When Sc2InSe4 in C2/m is calculated with r2SCAN+rVV10, the crystal density is 4.91 g/cc, the ΔE vs. competing phases is 68 meV/atom and the cohesion energy is 4.66 eV/atom.